1. monoclinic CoCu3Au4In4 [P2/m]: r2SCAN volume 18.9 Å³ per atom
2. tetragonal Mg5Pd(110) surface [P4/mmm], film thickness 9.1 Å: HSE06 (remark: doubtful) density of states within about 0.2 eV of the Fermi level 0.297 states/eV per atom
3. tetragonal Ge2C(110) surface [I4_1/amd], film thickness 14.7 Å: HSE06 (remark: doubtful: it includes the strain energy of another functional's geometry) surface energy 1.34 J/m²
4. trigonal AlSiO3 [P-31m]: SevenNet-l3i5 (machine-learned potential) volume 11.3 Å³ per atom
5. tetragonal Hf9In2Ga25 [I4/mmm], dopants on mutually distant sites: MACE-MPA-0 (machine-learned potential) interaction energy of the pair (negative for attraction) 0.011 eV
6. HfPd6In [P4/mmm]: HSE12 density of states within about 0.4 eV of the Fermi level 0.166 states/eV per atom
7. tetragonal HfTi2In [P4/mmm], Hf_In^0 center, 32-atom host supercell: PBEsol density of states within about 0.4 eV of the Fermi level 1.184 states/eV per atom
8. orthorhombic PdPt3Ge2 [Pmc2_1], Pd_Ge^0 center (next to 4 Pd and 5 Pt), 24 atoms per supercell, pure elements as reference: MS0 (remark: doubtful: it includes the strain energy of another functional's geometry) formation energy 2.20 eV
9. monoclinic Sc2In3AlN6 [Cm]: N12-SX calculated widest gap near the Fermi level 2.479 eV, calculated gap between filled and empty levels 2.479 eV
10. trigonal In2BAs3 [P3m1], V_As^0 center (site 5 of 6), 48-atom host supercell: HSE06 calculated gap between filled and empty levels 0.000 eV
11. monoclinic Ba2Mg3Pt2(110) surface [C2/m], film thickness 8.0 Å: PBEsol density of states within about 0.2 eV of the Fermi level 0.468 states/eV per atom
12. CuHgF5 [C2/m], Al substituting for Hg, 1 in 4: r²SCAN+D3(BJ)-ATM net spin moment of the cell 1 μB, largest spin moment on one atom 1.148 μB
13. Pd3PtSi4 [Pm]: AM05 (remark: doubtful: it includes the strain energy of another functional's geometry) energy of mixing from PtSi and PdSi in the Pnma structure -5.300 meV/atom
14. tetragonal Sr2ZrTiO6 [I4/m], V_Sr^0 center, 30 atoms per supercell, pure elements as reference: r2SCAN formation energy 9.62 eV
15. monoclinic In7As5Sb2 [C2/m]: HSE03 density of states within about 0.4 eV of the Fermi level 0.470 states/eV per atom
16. cubic RbK2P(110) surface [Fm-3m], film thickness 8.4 Å: PBEsol surface energy 0.32 J/m²
17. monoclinic SnGe3SeTe3 [Pm], Cu_Sn center, 1/4 substitution: PBEsol substitution energy 0.88 eV
18. LaCoPdP2, (110) film, about 8 Å thick ({100} on the underlying tetragonal axes): r2SCAN density of states within about 0.2 eV of the Fermi level 0.581 states/eV per atom
19. rhombohedral CsBiSTe(11-20) surface [R3m], film thickness 8.7 Å: r²SCAN+D4 surface energy 0.26 J/m²
20. tetragonal RuIr4(100) surface [I4/m], film thickness 9.0 Å: LDA density of states within about 0.2 eV of the Fermi level 1.240 states/eV per atom
21. orthorhombic Sr2Ag [Pnma]: PET-OMAD-S (machine-learned potential) lowest optical phonon at the zone centre (negative if imaginary) 38.88 cm⁻¹
22. trigonal Ti3ZnCN [P-3m1], B_i^0 center, 48-atom host supercell: r2SCAN density of states within about 0.4 eV of the Fermi level 0.421 states/eV per atom
23. orthorhombic La3Ti4O12 [Amm2], Ti_La^0 center (site 2 of 3), 38 atoms per supercell, pure elements as reference: r²SCAN+D3(BJ) formation energy 4.34 eV
24. ZrTa2Nb3 [P4/mmm], (110) surface, 4.7 Å film: HSEsol (remark: doubtful) density of states within about 0.2 eV of the Fermi level 1.027 states/eV per atom